Computed values

Within PBE0-D3(BJ), the gas-phase reaction MoCl4(NCMe)2 + H2 → MoHCl3(NCMe)2 + HCl (NCMe: acetonitrile) (remark: not checked against measurements) is found to have a reaction enthalpy ΔHr at T = 298 K of 98.3 kJ mol⁻¹ and a ΔS of reaction at T = 298 K and p = 1 bar of 30 J/(mol K).